First-principles data

With DFT (PBEsol), we obtain for tetragonal Rh2 Sc1 Zr1 in P4/mmm a density of states N(E) averaged over approximately E_F ± 0.4 eV of 0.745 states/eV per atom. Calculations on orthorhombic Fe1 Ga1 Mn1 Ni5 in Amm2 with DFT-LDA (remark: doubtful: it includes the strain energy of another functional's geometry) yield a mixing enthalpy with respect to P-6m2 MnFe6Ga and P-6m2 MnNi6Ga of 38.90 meV atom⁻¹.